| formula | space group | case | functional | remark | result |
|---|---|---|---|---|---|
| ordered BaSi1.5Ge0.5 | Imm2 | - | PBEsol | - | lattice constant a 4.560 Å; lattice constant b 4.715 Å; lattice constant c 14.20 Å; density 4.693 g/cm³; mean distance to the nearest neighbour 2.682 Å; shortest distance from Si to its first shell of neighbours 2.335 Å |
| ordered Sc0.25Al0.75N | Pm-3m | +2% uniaxial strain along [110] | PET-MAD-S 1.6 (machine-learned potential) | - | energy relative to the unstrained cell 5.361 meV/atom; uniaxial stress, positive in tension 9.251 GPa |
| V2CaBaO6 | P-6m2 | - | PBE | - | volume 13.1 Å³ per atom |
| Hf7V | P-6m2 | +2% biaxial strain in the (0001) plane | PBEsol | doubtful | lattice constant a 3.205 Å; lattice constant c 19.04 Å; density 12.75 g/cm³; mean distance to the nearest neighbour 2.969 Å; shortest distance from V to its first shell of neighbours 2.776 Å; longest distance from V to its first shell of neighbours 3.205 Å |